{"compound": "[Mn(C2H4NO2)2(H2O)2] species in an aqueous medium", "system": "distorted octahedral, sextet, ligand bound by 2 amine N and 2 carboxyl O; ligand, in any protonation state: glycinate", "method": "B3LYP-D4/C-PCM with no outer waters", "manganese–carboxyl oxygen bond length [Å]": 2.174, "r(Mn–N_amine) [Å]": 2.258, "bond length R(Mn–OH₂) [Å]": 2.272}